DFT results

We ran TPSS on Nb substituting for Ir in IrO2 (space group Pa-3) (1 in 8) (remark: doubtful: it includes the strain energy of another functional's geometry) and found that its substitution energy is -5.28 eV.
We ran r2SCAN on an indium substitutional (site 1 of 2) in 4H-germanium (site fraction 1/32) and found that its lattice constant a is 4.018 Å, its lattice constant c is 13.24 Å, its mean distance from the doped site to its 4 nearest neighbours is 2.559 Å and its change in volume per atom is 1.472 %.
When ordered Si0.625Ge0.375 (space group P1) is calculated with PET-OMAD-S (machine-learned potential), the energy of mixing from Si and Ge in the Ia-3 structure is 14.29 meV/atom.
We ran r2SCAN on a nitrogen dopant on an oxygen site (next to 1 Ti and 2 Zr) in ordered Zr0.5Ti0.5O2 (space group Pmc21) (site fraction 1/16) and found that its substitution energy is 5.64 eV.
We ran r2SCAN on SnGe2N4 (space group P21/m) and found that its lattice constant a is 8.271 Å, its lattice constant b is 3.191 Å and its lattice constant c is 8.346 Å.
When the CsTlClI (110) surface (space group P4mm) (6.8 Å thick film) is calculated with r2SCAN, the ionization energy is 5.07 eV.
We ran PBEsol on the (110) surface of CoAl3 (space group P4/mmm) (7.8 Å film) and found that its theoretical band gap is 0.00 eV.
When the (111) surface of vacancy-ordered double perovskite Cs2SnBr6 (space group Fm-3m) (12.5 Å film) is calculated with HSE06@PBE, the theoretical band gap is 2.63 eV.